First-principles data

| crystal | case | functional | remark | result |
|---|---|---|---|---|
| a-InGaZnO (In:Ga:Zn = 3:1:2) | Ga atom (neighbours O at 1.82, 1.84, 1.85 and 1.88 Å; nearest metal Zn at 2.98 Å; 4.24 Å from the defect) at an O vacancy with one H 2.7 Å away (charge 0; as H on metal; the missing O was bonded to 1 In, 1 Ga and 2 Zn; the metals nearest to the vacant site are Ga at 1.7 Å, In at 2.0 Å, Zn at 2.8 Å, Zn at 3.0 Å and Zn at 3.0 Å) | DFT-r2SCAN | a learned potential made the glass; it may ionize in a larger cell; this form is never the stable one in HSE06 | net s spin on the atom (in its PAW sphere) 0.002 electrons; net p spin on the atom (in its PAW sphere) 0.001 electrons; net d spin on the atom (in its PAW sphere) 0.001 electrons |
| Mo–O bond cleavage in MoO2(OH)-OMoO2OH (a cluster model of MoO3) by HF2⁻ in aqueous solution | 6 further explicit waters, etchant at 1 mol/L, a path on which the metal first binds the new group | ωB97M-V/C-PCM//B3LYP-D4 | this method missed its lab check; the metal has fewer neighbors than in many solids, so may react far more easily than its film; the metal may hold too few waters; ωB97M-V's barriers on metals are below measured ones; forms with a further bridge, which can be much lower, were left out | Gibbs energy barrier at 25 °C (largest rise from the reactants or any minimum reached first) 34.1 kJ/mol; log10 of the Eyring rate per bond in s⁻¹ (25 °C, 1 mol/L of etchant) 6.8 |
| the transition state of the gas-phase oxidative addition Ir(Me-amd)(CO) + CH3OH → IrH(Me-amd)(CH3O)(CO) | singlet path; Me-amd: N,N'-dimethylacetamidinate | ωB97X-D3(BJ) | - | O-H distance (breaking bond) 1.38 Å; O-H Mayer bond order (breaking bond) 0.32; Ir-O distance (forming bond) 2.08 Å; Ir-O Mayer bond order (forming bond) 0.54; Ir-H distance (forming bond) 1.60 Å; Ir-H Mayer bond order (forming bond) 0.73 |
| 3C-gallium phosphide | (O(P) + Te(P)) complex, charge +1, spin 1/2, about C1 symmetry, nucleus: Ga with 4 P at 2.36 Å, 3.87 Å from the atom with the most spin, the lower in isotropic coupling's size of 2 such | PBEsol on HSE06 geometries | this charge is never the stable one | net spin on the atom (in its Voronoi cell) 0.021 electrons |